When Al adlayer on the Mo(110) surface (cell cross-section 1.12 nm^2) is calculated with rev-vdW-DF2 (remark: lies above a mixture of thinner and denser layers in rev-vdW-DF2), the work function (3.6 per nm²) is 4.53 eV, the mean Bader charge per adsorbate (3.6 per nm²) is 0.33 e, the work function (5.3 per nm²) is 4.52 eV, the mean Bader charge per adsorbate (5.3 per nm²) is 0.30 e, the work function (7.1 per nm²) is 4.56 eV and the mean Bader charge per adsorbate (7.1 per nm²) is 0.28 e.

When the ethylbenzene/Ru(0001) adlayer system (1.02 nm² cell, PhEt: ethylbenzene) is calculated with rev-vdW-DF2 (remark: a forced packing, past saturation), the work function (3.9 per nm²) is 3.10 eV and the mean Bader charge per adsorbate (3.9 per nm²) is -0.29 e.